Calculated properties

formula; space group; system; theory; remark; result
Σ9 (111)/(-1-15)[1-10] asymmetric tilt grain boundary in diamond-cubic C; -; -; r2SCAN; "not checked against measurements; the boundary was relaxed in a higher electronic state"; separation energy 7.35 J m-2
aqueous cleavage of the Si-Si bond of SiF-Si under the dimer of a nine-atom cage cut from Si(100) and capped with H (a cluster model of silicon) by HF; -; explicit solvation by 3 further H2O, 1 mol dm⁻³ etchant, associative mechanism as an alternative to the lowest route found; PBE0-D3(BJ)/SMD//B3LYP-D4; "this method missed its lab check; the vibrations don't confirm a saddle"; Gibbs energy of activation at 25 °C taken as the largest increase from the reactants or any preceding minimum 93.8 kJ/mol
ZrO2 (Pca2₁); -; (111) film, biaxial strain ε = -1%, uniform switching, tetragonal pathway; r2SCAN+rVV10; -; "V/N_cation at the transition state 33.73 Å3; computed band gap Eg (at the transition state) 4.72 eV"
H12Si108 model of a-Si:H with 10% H; -; reaction Si-H + H2 → Si-H + H2 of one molecule with one Si-H bond, at one 1.49 Å bond picked for a low transition state, with the attacked Si bonded to 2 H and 2 Si, and the leaving H to 1 Si; r2SCAN+rVV10; "not checked against measurements; a learned potential made the glass; some cells of the glass have a lower form"; energy of the pre-reaction complex relative to the gas-phase molecule and the bare glass -0.13 eV
indium gallium zinc oxide; R3m, rhombohedral; As at the Ga position (As_{Ga}), ordered cell, defect charge +2, defect density 1e20 cm⁻³, scattering by free carriers not included; PBEsol (partly with r2SCAN force constants) + T-matrix and Boltzmann transport; "the same calculation in r2SCAN missed its lab check on dopants that give free carriers; the defect's scattering is probably a little low; the real, disordered material conducts heat much less well"; "mean phonon scattering rate at 0.5 THz due solely to defect-induced IFC changes 0.012 ns⁻¹; mean phonon scattering rate at 1 THz due solely to defect-induced IFC changes 0.15 ns⁻¹; mean phonon scattering rate at 1.5 THz due solely to defect-induced IFC changes 0.66 ns⁻¹; mean phonon scattering rate at 2 THz due solely to defect-induced IFC changes 2.2 ns⁻¹; mean phonon scattering rate at 3 THz due solely to defect-induced IFC changes 22 ns⁻¹; mean phonon scattering rate at 4 THz due solely to defect-induced IFC changes 39 ns⁻¹"
a-SiO2 (4.1 OH/nm²); -; reaction O-H* + GaMe3 → O-GaMe2* + CH4 (first ligand exchange), 1.45 nm² supercell; rev-vdW-DF2//r2SCAN+rVV10; "not checked against measurements; one patch of a glass that a learned potential made"; "reactant adsorption energy (negative if bound) -0.65 eV; energy of reaction ΔEr (reactants and products both separated) -1.62 eV; reaction energy from separated reactants to separated products at the most favorable site found -1.69 eV; reaction energy ΔEr before product desorption, referenced to the separated reactants -1.70 eV; E_des of the gas-phase product 0.07 eV"
clean ruthenium (0001) surface; -; "bis(ethylcyclopentadienyl)ruthenium adsorbed on a full inhibitor layer of pyridine (bound by pyridine → pyridine*; 2.5 per nm²), less one molecule per cell,, 1.57 nm² supercell"; optB88-vdW//r2SCAN+rVV10; not checked against measurements; molecular adsorption energy (negative if bound) -1.35 eV
third transition state in the aqueous oxidation of the Ge-Si bond of Ge(OH)3-SiH3 (a cluster model of SiGe) by HO2⁻; -; "3 further explicit waters, etchant at 1 mol/L, multistep oxidation; at this point: Si-O forms and H transfer"; B3LYP-D4/C-PCM; -; "Ge–Si distance to the leaving group 4.199 Å; imaginary-mode frequency νi (magnitude) 581 cm⁻¹"
hcp Ru(10-11) capped with a thin melt-quenched RuO2 layer; -; layer areal density 43 atoms nm⁻², mean over 2 realizations, cleaved with the outermost plane 0.34 Å above the second, in-plane cell area 105 Å²; r2SCAN + Boltzmann transport; "this method missed its lab check; a learned potential made the layer"; "1 - p (0 for a specular surface) 0.864; thickness-normalized surface resistivity contribution, Δρ·t per surface, thick film, current-direction average 7.79 μΩ cm nm; (ρ_film − ρ0)·t/2 for a thick film with two identical surfaces, j ∥ [1-210] 7.57 μΩ cm nm; (ρ_film − ρ0)·t/2 for a thick film with two identical surfaces, j ∥ [10-1-2] 8.00 μΩ cm nm"
C15b ZrCu5; -; structure optimized with r2SCAN; r2SCAN + Boltzmann transport with a constant mean free path; "this method missed its lab check; the mean Hall coefficient's sign depends on the scattering that is assumed"; ordinary RH (295 K, B → 0) 0.503 ×10⁻¹⁰ m³/C
a-Al2O3 (7.2 OH/nm²); -; "reaction C3H9Si* + H2 → C3H10Si + H* at a full inhibitor layer of (dimethylamino)trimethylsilane (bound by SiMe3(NMe2) + H* → SiC3H9* + C2H7N; 2.7 per nm²), in-plane cell area 1.11 nm², pressure of the gas 10 Pa"; transition-state theory on ωB97M-V//r2SCAN+rVV10; "r2SCAN+rVV10 missed its lab check on layers' densities and losses; one patch of a glass that a learned potential made; the slab has a lower form; with estimated vibrations"; "log10 of the net rate per site in s⁻¹ at 150 °C, ignoring competing reactions -26.0; log10 of the net rate per site in s⁻¹ at 250 °C, ignoring competing reactions -20.5; log10 of the net rate per site in s⁻¹ at 350 °C, ignoring competing reactions -16.8; log10 of the net rate per site in s⁻¹ at 450 °C, ignoring competing reactions -14.1"
adsorbate-free Cu(111); -; "C atom (in C5CrO5; bonded to O and Cr) of reacted Cr(CO)6 (split into C5CrO5 (on Cu) and CO (on Cu)), surface coverage 1.14 nm⁻²"; RPBE ΔSCF on r2SCAN+rVV10 geometries; "its lab check passed, but had no case like this; other products may be lower; a charge-transfer final state, so the main line may lie higher"; Fermi-referenced C 1s XPS binding energy calibrated to a single measured peak 285.92 eV
boron at the Σ7 (321)[-111] symmetric tilt grain boundary in fcc iridium; -; one impurity atom per 0.83 nm²; RPBE; only its sign in r2SCAN was checked against measurements; Rice-Wang change in work of separation per solute atom, solute left in its as-cleaved position (negative if embrittling) 0.03 eV
lone zirconium adatom on monolayer MoS2; -; -; r2SCAN+rVV10; the adatom is metastable, as it's lower once it enters or rearranges the surface; "d(ad–S), shortest, most stable site 2.30 Å; adatom height at the lowest-energy site, relative to the outermost atom of the clean surface 1.24 Å; Bader charge at the most stable site 1.60 e; adatom local spin magnetic moment, magnitude, by Hirshfeld analysis at the energetically most favorable site 0.00 μ_B"
Pd2In3; P-3m1, trigonal; -; RPBE; not checked against measurements; "electron-phonon coupling constant λ 0.305; a-axis transport EPC constant 0.315; transport electron-phonon coupling constant λtr along c 0.308; ωln (log-averaged phonon frequency) 9.66 meV"
a single Ru adatom on Mo(110) with Ni in a quarter of its top layer; -; -; transition-state theory on r2SCAN+rVV10; "not checked against measurements; the program warned about an electronic state; the added element's arrangement is assumed"; "rate constant k_hop(25 °C) per path, easiest direction 0.081 s⁻¹; rate constant k_hop(100 °C) per path, easiest direction 41 s⁻¹; rate constant k_hop(250 °C) per path, easiest direction 49000 s⁻¹; rate constant k_hop(400 °C) per path, easiest direction 2.5e+06 s⁻¹"
hydroxylated wurtzite ZnO(0001), with 5.6 bridging OH per nm²; -; "Zr atom (in Cl3Zr; bonded to 3 Cl, and to 2 O of the surface) of the adsorbed product of the step O-H* + ZrCl4 → O-ZrCl3* + HCl, coverage 0.92 per nm²"; r2SCAN+rVV10; "the slab has an unscreened polarization field; the product may have lower forms"; "minimum bond distance r_min(Zr–Cl) 2.38 Å; largest bond length d(Zr–Cl) 2.65 Å; minimum Zr–O bond distance to the substrate 1.83 Å; max. Zr-O bond length (adsorbate-substrate) 2.05 Å; height above the topmost non-hydrogen atom of the adsorbate-free surface 1.5 Å"
gaseous TeEt2; -; name: diethyltellurium; CCSD(T)//ωB97X-D3(BJ); "not checked against measurements; the ion is at best metastable"; "adiabatic electron affinity EA_ad (anion fragments into a weakly bound complex) -0.26 eV; VDE of the anionic complex of weakly interacting fragments 1.85 eV"
gas-phase reaction Zr(OMe)4(thf) → Zr(OMe)4 + THF; -; thf: tetrahydrofuran; a collision-limit estimate on ωB97M-V//PBE0-D3(BJ); not checked against measurements; upper bound on log10(k∞/s⁻¹) at 200 °C 12.4
gas-phase dissociative ionization e⁻ + AlBr3(OMe2) → AlBr2(OMe2)⁺ + Br + 2 e⁻; -; -; r2SCAN-D4//ωB97X-D3(BJ); not checked against measurements; thermochemical onset at 0 K 10.42 eV
one Rh atom on free-standing pristine monolayer MoS2 in the 1H phase, under 2% biaxial tension; -; -; rev-vdW-DF2 on r2SCAN+rVV10 geometries; not checked against measurements; Eb for penetration through the sheet, from the landing site 2.82 eV
H3PO4 attack on a GeH2(OH)-SGeH3 cluster representing GeS2 with Ge–S bond rupture in aqueous medium; -; direct mechanism with no adduct intermediate, 3 additional explicit waters, etchant concentration 1 mol/L; ωB97M-V/SMD//B3LYP-D4; "this method missed its lab check; the change with temperature is unreliable"; "Gibbs energy of activation at 80 °C taken as the largest increase from the reactants or any preceding minimum 97.5 kJ/mol; base-10 logarithm of the per-bond Eyring rate in s⁻¹ at 80 °C and an etchant concentration of 1 mol L⁻¹ -1.6; Gibbs energy of activation at 160 °C taken as the largest increase from the reactants or any preceding minimum 113.9 kJ/mol; base-10 logarithm of the per-bond Eyring rate in s⁻¹ at 160 °C and an etchant concentration of 1 mol L⁻¹ -0.8"
wurtzite Al0.75Sc0.25N with 8.33% of the anions replaced by As; -; unstressed, disorder represented by a single Al36Sc12N44As4 quasirandom cell; r2SCAN+rVV10; not checked against measurements; "lattice parameter a 3.300 Å; c 5.051 Å"
O elimination from cyclo[CH(O)CH2CH2CHCHCH2CH2CH]* on Rh(111) to give cod* + O*; -; cod: 1,5-cyclooctadiene; RPBE//rev-vdW-DF2; not checked against measurements; energy of reaction with all species adsorbed separately -0.54 eV
wurtzite CdSe; P63mc; interstitial C, with the pure elements as reservoirs; HSE06; "a lower state may be missing; not checked against measurements"; "defect formation energy E^f for a mid-gap Fermi level 5.33 eV; most stable charge state with the Fermi level at midgap 1 e; formation energy E_f of the defect with charge +3 for a Fermi level at the top of the valence band 3.63 eV; formation energy E_f of the defect with charge +1 for a Fermi level at the top of the valence band 4.54 eV; formation energy E_f of the defect with charge 0 for a Fermi level at the top of the valence band 5.60 eV"
adsorbate-free Co(0001); -; "C atom (in C4H10Al; bonded to 3 H and C; one of 2 alike) of reacted AlEt3 (split into C4H10Al (on Co) and C2H5 (on Co)), surface coverage 1.19 nm⁻²"; r2SCAN+rVV10; other products may be lower; "minimum bond distance r_min(C–H) 1.09 Å; largest bond length d(C–H) 1.10 Å; bond distance R(C–C) 1.53 Å; height above the topmost non-hydrogen atom of the adsorbate-free surface 3.5 Å"
tetragonal (P42/nmc) Hf0.5Zr0.5O2 with Ce on 12.5% of the cation sites; -; clamped to the polar phase's (001) plane at 0% biaxial strain, in its own lowest orientation, one quasi-random Hf14Zr14Ce4O64 cell; LDA; the same calculation in r2SCAN+rVV10 missed its lab check; "mean static relative permittivity at constant strain 51.6; out-of-plane static permittivity at fixed strain, fourfold axis in plane 63.2; lowest principal static dielectric constant at constant strain 21.8; intermediate principal value of the clamped static dielectric tensor 60.8; maximum principal value of the clamped static dielectric tensor (constant strain) 72.1"
sphalerite zinc telluride; -; -; PBEsol (partly with r2SCAN force constants); -; "maximum phonon frequency 6.10 THz; directionally averaged slow transverse sound velocity 1.94 km s⁻¹; orientation-averaged fast shear wave velocity 2.28 km s⁻¹; longitudinal speed of sound vL averaged over all directions 3.83 km s⁻¹"
the gas-phase reaction HfCpCl3 + cyclo[NHSiH2NHSiH2] → Hf(NHSiH2NHSiH2(cyclo[CHCHCHCHCH]))Cl3; -; "second reactant: a molecular model of a silazane ring of two Si; surface modeled: silicon nitride"; r2SCAN-D4//ωB97X-D3(BJ); "not checked against measurements; the new group bends back onto the metal, which a surface may not allow; a structure keeps a stray imaginary mode"; molar reaction enthalpy ΔrH at T = 298 K -25.4 kJ/mol
polar Pca2₁ HfO2 containing Mg on 3.12% of cation sites together with compensating O-site vacancies on 1.56% of O sites; -; (001) film, -1% biaxial strain, one Hf31MgO63 SQS; PBEsol; not checked against measurements; "lattice parameter a 5.168 Å; cell length b 4.965 Å; c 5.086 Å"
CH3N(CH3)CH2C(CH2)O adsorbed on Ni-terminated δ-Ni2Si(100) (axes b < a < c); -; -; rev-vdW-DF2; -; "closest C(ads)–Ni(surf) contact 2.04 Å; closest O(ads)–Si(surf) contact 1.73 Å; closest N(ads)–Ni(surf) contact 2.03 Å; max. C-C bond length (adsorbate) 1.53 Å; r(C–O) within the adsorbate 1.41 Å; r_max(C–N), adsorbate-internal bonds 1.50 Å"
clean (10-10) surface of AlN; -; "C atom (bonded to H and 2 C; C-C 1.39 Å) of intact adsorbed pyridine, surface coverage 1.08 nm⁻²"; PBEsol ΔSCF on r2SCAN+rVV10 geometries; "not checked against measurements; less sure, as electrons probably drifted into a level that the hole pulls down"; core-level C 1s binding-energy shift (relative to C bonded to H and 2 C in gaseous pyridine, 1.39 and 1.39 Å from its heavy neighbours) 0.01 eV